Calculated properties

crystal  space group  system  theory  result
AuPd₈Sn₂  Immm, orthorhombic  -  MACE-MPA-0 (machine-learned potential)  Hill-averaged shear modulus GH 39.26 GPa; VRH-averaged elastic modulus E 107.2 GPa; Poisson's ratio (Hill) 0.365; longitudinal wave speed cL in a polycrystal 4.035 km s⁻¹; transverse sound velocity vt of the polycrystalline aggregate 1.862 km s⁻¹; Debye characteristic temperature from elastic data 242.2 K
PtTa  P4/mmm, tetragonal  -  PBEsol  electronic DOS in a window of about ±0.2 eV centered on the Fermi energy 0.541 states/eV per atom; mean Fermi velocity ⟨vF⟩ 6.565 10⁵ m/s
BaUO4  Pbcm  neutral O vacancy (site 2 of 3), 24-atom cell  PBEsol+U  net spin magnetization integrated over the cell 2 Bohr magnetons; maximum atom-resolved spin moment 0.775 Bohr magnetons
Mg6PtGa2  P-62m  Cu substituting for Pt, 25% Cu  r²SCAN  cell parameter a 7.719 Å; length of lattice vector c 3.325 Å; average distance from the impurity site to the 9 nearest atoms 2.746 Å; atomic volume change ΔΩ/Ω0 -0.569 %